Simulation summary

HSE06 gives Ag2Ga2STe3 (Pm) (P1 order with 50% unlike pairs) (remark: doubtful: it includes the strain energy of another functional's geometry) an energy relative to the C2 order of 126.8 meV/atom. optB88-vdW predicts that TaAu5 (P4/mmm) has a density of states within about 0.2 eV of the Fermi level of 0.468 states/eV per atom.